Formula & Space group & Case & Theory & Computed E$_g$ (direct) [eV] \\
\hline
rhombohedral SnLi$_2$GeBr$_6$ & R3 & - & HSE06 & 3.281 \\
tetragonal Al$_2$GaAs$_3$ & I$\bar{4}$m2 & +2% uniaxial strain along [001], other dimensions held & PBE0 & 2.658 \\